First-principles data

crystal & system & method & remark & result \\
\hline
(101) α-cristobalite SiO$_{2}$ bearing 4.9 NH$_{2}$ groups per nm² & etch step (*O)2SiF2 + HF(g) → (*O)SiF3 + *OH (HF breaking the Si-O back bond; once the site has reacted with 1 HF), 1.63 nm² supercell & r²SCAN+rVV10 & not checked against measurements; the surface is metastable, as it has a lower form & energy change on adsorption of the intact reactant (negative if bound) -0.66 eV; ΔE (separated reactants → product) -0.22 eV; reaction energy from separated reactants to product at the most favorable site found -0.50 eV \\
bare (001) surface of monoclinic HfO$_{2}$ & N atom (in C2H6N; bonded to 2 C, and to Hf of the surface) of reacted SiH(NMe2)3 (split into C4H13N2Si (on Hf and O) and C2H6N (on Hf)), adsorbate coverage of 0.95 per nm² & r²SCAN ΔSCF on r²SCAN+rVV10 geometries & its lab check passed, but had no case like this; the surface is metastable, as it has a lower form; other products may be lower & N 1s binding energy (referenced to the vacuum level of the adsorbate-free surface, calibrated to one measured line) 402.99 eV \\